DFT results

Within r²SCAN+rVV10, AsH3 adsorbed on amorphous SiO2 surface bearing 4.1 OH groups per nm² (1.45 nm² cell) (remark: one patch of a glass that a learned potential made; the slab has a lower form) is found to have a d(As_ads–H_surf), shortest of 2.42 angstrom and a net Bader charge of the adsorbed molecule of 0.06 e.